DFT results

optPBE-vdW run on NiO₂ in P6₃mc, two-dimensional structure, 4-layer finished: hole effective mass (harmonic mean over directions) = 3.017 mₑ
TPSS run on CdAt₂ in P-3m1 finished: hole effective mass (harmonic mean over directions) = 0.558 mₑ
HSE run on VCrTlI₆ in P312 finished: hole effective mass (harmonic mean over directions) = 2.000 mₑ, maximum local spin moment = 3.250 μ_B
revTPSS run on Hg₂Zn₂BeTe₅ in Pm finished: hole effective mass (harmonic mean over directions) = 0.139 mₑ, ΔE_mix vs. R3m BeZn₄Te₅ and R3m BeHg₄Te₅ = 7.216 meV per atom
r²SCAN run on SrMg2P2O8 in P-3 (remark: doubtful) finished: hole effective mass (harmonic mean over directions) = 4.797 mₑ
HSE run on ZnHgMg₂S₄ in I-42m finished: hole effective mass (harmonic mean over directions) = 0.498 mₑ
r2SCAN+D4 run on Zn₂Hg₂CdTe₅ in C2 finished: hole effective mass (harmonic mean over directions) = 0.164 mₑ
SCAN run on RhInF₆ in C2/m (remark: doubtful) finished: hole effective mass (harmonic mean over directions) = 7.849 mₑ
PBEsol+D3(BJ) run on InGa3TeSe3 in Cm finished: hole effective mass (harmonic mean over directions) = 0.258 mₑ
HSE06+D3 run on Ca6SO2Cl6 in P-31m finished: hole effective mass (harmonic mean over directions) = 1.672 mₑ, ΔE_mix vs. P-3m1 Ca₂SCl₂ and P-3m1 Ca₂OCl₂ = 35.75 meV per atom
r2SCAN+D4 run on Te2Se in R3m, sheet, 2 layers finished: hole effective mass (harmonic mean over directions) = 0.745 mₑ
MVS run on KCsS in P4/nmm finished: hole effective mass (harmonic mean over directions) = 2.000 mₑ